DFT results

* LiFe2NbO6 in R3: r2SCAN+U E_nonpolar − E_polar 60.6 meV/atom, ferroelectric switching barrier 147.4 meV/atom
* Rb7NaZn2O6 in P-1: r2SCAN+rVV10 calculated Kane energy EP of the lowest direct interband transition 0.77 eV
* K5CdP2 in P-3m1: r²SCAN formation energy per atom -0.4 eV per atom
* KAgCl2 in R-3m: r²SCAN mass density 3.55 g/cm3, energy relative to competing phases 26 meV/atom, crystal binding energy relative to isolated atoms 2.99 eV per atom
* calcium silicon nitride in I-42d: HSE calculated band gap 5.4 eV [experiment: CaSiN2 (orthorhombic, Pbca): optical gap = 4.16 eV (powder, diffuse reflection spectrum)]
* CuAsSe in Pnma: r²SCAN formation energy per atom -0.2 eV per atom
* Ni3Sb in P63/mmc: r²SCAN energy relative to competing phases 43 meV/atom, density of states at the Fermi energy 0.80 per eV per atom
* Y3MgN in Pm-3m: isotropic Eliashberg theory in PBEsol isotropic Eliashberg Tc 0.0 K
* AgIn2S3Cl in Imm2, temperature: 300: r²SCAN τ_4ph⁻¹/τ_tot⁻¹ for heat-carrying modes (r2SCAN-BTE, T = 300 K) 24 %, phonon mean free path at which the normalized cumulative κL reaches 0.5 (BTE with r2SCAN, T = 300 K) 14.4 nm
* Pd3TlInS2 in R-3m: r²SCAN formation energy per atom -0.5 eV per atom
* NaAcTi2O6 in Amm2: r²SCAN high-frequency dielectric constant ε∞ 5.49, frequency of the lowest-lying optic mode at the zone centre 55 cm⁻¹, wavenumber of the highest vibrational mode at the Brillouin zone center with TO–LO splitting 916 cm⁻¹, Na vibrational wavenumber (in phase with its own images) 121 cm⁻¹
* MgSeS in P213: r2SCAN+rVV10 phonon-renormalised electron mass (Fröhlich polaron) 0.882 m₀, Fröhlich polaron coupling constant αe of conduction-band electrons 1.03, Fröhlich polaron binding energy for electrons 41.9 meV, Fröhlich polaron coupling constant αh of valence-band holes 1.28, Eb of the large hole polaron 52.7 meV, average LO phonon energy 40 meV